First-principles data

- KGe2N3 (space group #36): DFT-r2SCAN volume 13.1 Å³ per atom